First-principles data

1. TaCrNi2O6 (R3): PET-OMat-S (machine-learned potential) polycrystalline shear modulus in the Voigt-Reuss-Hill approximation 94.59 GPa, E_Hill 242.7 GPa, second-order elastic constant C11 309.5 GPa, second-order elastic constant C12 128.8 GPa, second-order elastic constant C13 129.9 GPa, second-order elastic constant C33 283.9 GPa
2. Cu13Pd2 (P-1): PET-OMat-S (machine-learned potential) polycrystalline shear modulus in the Voigt-Reuss-Hill approximation 47.02 GPa, E_Hill 127.3 GPa, polycrystalline Poisson's ratio ν (Hill average) 0.354, isotropic aggregate VP 4.727 km/s, transverse wave speed cT in a polycrystalline solid 2.246 km/s, Debye temperature ΘD from the average sound velocity 325.5 K
3. NiCo7Ir2 (P3m1): PET-OMat-S (machine-learned potential) polycrystalline shear modulus in the Voigt-Reuss-Hill approximation 106.3 GPa, E_Hill 270.4 GPa, second-order elastic constant C11 366.0 GPa, second-order elastic constant C12 136.1 GPa, second-order elastic constant C13 104.2 GPa, second-order elastic constant C33 357.4 GPa
4. ordered CaAl0.5Ga0.5SnH (P3m1): MACE-MPA-0 (machine-learned potential) polycrystalline shear modulus in the Voigt-Reuss-Hill approximation 25.25 GPa, E_Hill 63.30 GPa, second-order elastic constant C11 95.72 GPa, second-order elastic constant C12 41.50 GPa, second-order elastic constant C13 24.40 GPa, second-order elastic constant C33 46.41 GPa
5. CuLaSO (R3m): MACE-MPA-0 (machine-learned potential) polycrystalline shear modulus in the Voigt-Reuss-Hill approximation 15.34 GPa, E_Hill 42.91 GPa, second-order elastic constant C11 96.77 GPa, second-order elastic constant C12 47.14 GPa, second-order elastic constant C13 52.27 GPa, second-order elastic constant C33 151.9 GPa
6. PdK2S2 (Cmc2_1): DFT (r2SCAN) polycrystalline shear modulus in the Voigt-Reuss-Hill approximation 14.86 GPa, E_Hill 39.33 GPa, relative energy E_rel (reference: Immm structure) 19.45 meV/atom, polycrystalline Poisson's ratio ν (Hill average) 0.324, isotropic aggregate VP 4.145 km/s
7. FeSeO4 (Cmcm): CHGNet 0.3.0 (machine-learned potential) (remark: not the ground state; doubtful: it relaxed to a cell whose proportions differ from the given one's by over 8%) polycrystalline shear modulus in the Voigt-Reuss-Hill approximation 38.47 GPa, E_Hill 95.89 GPa, polycrystalline Poisson's ratio ν (Hill average) 0.246, isotropic aggregate VP 5.043 km/s, transverse wave speed cT in a polycrystalline solid 2.926 km/s, Debye temperature ΘD from the average sound velocity 419.4 K
8. Ru2CuAl6 (Immm): MACE-MPA-0 (machine-learned potential) polycrystalline shear modulus in the Voigt-Reuss-Hill approximation 35.44 GPa, E_Hill 95.36 GPa, polycrystalline Poisson's ratio ν (Hill average) 0.345, isotropic aggregate VP 5.625 km/s, transverse wave speed cT in a polycrystalline solid 2.734 km/s, Debye temperature ΘD from the average sound velocity 358.2 K
9. Si7GeSn6 (Imm2): MACE-MPA-0 (machine-learned potential) polycrystalline shear modulus in the Voigt-Reuss-Hill approximation 24.15 GPa, E_Hill 64.34 GPa, polycrystalline Poisson's ratio ν (Hill average) 0.332, empirically predicted hardness HV 3.647 GPa, isotropic aggregate VP 4.670 km/s, transverse wave speed cT in a polycrystalline solid 2.342 km/s
10. Ni2Fe (P-3m1): MACE-MPA-0 (machine-learned potential) polycrystalline shear modulus in the Voigt-Reuss-Hill approximation 84.49 GPa, E_Hill 219.6 GPa, second-order elastic constant C11 308.1 GPa, second-order elastic constant C12 120.0 GPa, second-order elastic constant C13 108.3 GPa, second-order elastic constant C33 353.6 GPa
11. Ni2MnZr2 (Immm): MACE-MPA-0 (machine-learned potential) polycrystalline shear modulus in the Voigt-Reuss-Hill approximation 30.93 GPa, E_Hill 86.16 GPa, polycrystalline Poisson's ratio ν (Hill average) 0.393, isotropic aggregate VP 4.894 km/s, transverse wave speed cT in a polycrystalline solid 2.057 km/s, Debye temperature ΘD from the average sound velocity 274.2 K
12. In2GeSTe2 (P3m1): PET-MAD-S 1.6 (machine-learned potential) polycrystalline shear modulus in the Voigt-Reuss-Hill approximation 17.47 GPa, E_Hill 43.93 GPa, second-order elastic constant C11 74.43 GPa, second-order elastic constant C12 28.73 GPa, second-order elastic constant C13 22.30 GPa, second-order elastic constant C33 24.89 GPa